r²SCAN+rVV10 gives a C atom (in C8H18MoN2; bonded to N and 3 C; C-N 1.45 Å, C-C 1.53 Å) of the adsorbed product of the step O-H* + O-Mo(NtBu)2(NMe2)* → (O)2Mo(NtBu)2* + HNMe2 (earlier: Mo(NtBu)2(NMe2)2 binds at O-H and loses NMe2 as HNMe2) on amorphous SiO2 with 4.1 OH groups/nm² (coverage = 0.69/nm2) (remark: one small patch, and a learned potential made the glass; the surface is metastable, as it has a lower form; the product may have lower forms) a Δz above the uppermost heavy atom of the adsorbate-free surface of -0.1 Å.

r²SCAN+rVV10 predicts that an N atom (bonded to 2 C and Zr, and to Ti of the surface; N-C 1.46 to 1.47 Å, N-Zr 2.33 Å, N-surface Ti 2.26 Å; one of 2 alike) of intact adsorbed ZrCp(NMe2)3 on bare TiN (100) substrate (coverage = 0.86/nm2) has a Δz above the uppermost heavy atom of the adsorbate-free surface of 2.3 Å.